{"compound": "Pd12PtAu3", "space_group": "#123", "method": "r²SCAN", "bulk modulus [GPa]": 181}
{"compound": "TlAlMo2O8", "space_group": "#164", "method": "r²SCAN", "bulk modulus [GPa]": 46}
{"compound": "Ti5Mo", "space_group": "P-1", "method": "r²SCAN", "bulk modulus [GPa]": 127}
{"compound": "Lu3Ga5O12 garnet", "method": "r²SCAN", "bulk modulus [GPa]": 182}
{"compound": "Al8Ge", "space_group": "#139", "method": "r²SCAN", "bulk modulus [GPa]": 89}
{"compound": "cubic HfP2O7", "space_group": "#205", "method": "r²SCAN", "bulk modulus [GPa]": 141}
{"compound": "La2Ir2In", "space_group": "#15", "method": "r²SCAN", "bulk modulus [GPa]": 93}
{"compound": "MnSb2F8", "space_group": "#12", "method": "r2SCAN+U+rVV10", "bulk modulus [GPa]": 40}
{"compound": "MgZrAu4", "space_group": "#65", "method": "r²SCAN", "bulk modulus [GPa]": 137}
{"compound": "HfTi3Sb2As2", "space_group": "#156", "method": "r²SCAN", "bulk modulus [GPa]": 114}
{"compound": "AgCuZrTe3", "space_group": "#12", "method": "r2SCAN+rVV10", "bulk modulus [GPa]": 43}
{"compound": "Y5GeAs4", "space_group": "#87", "method": "r²SCAN", "bulk modulus [GPa]": 79}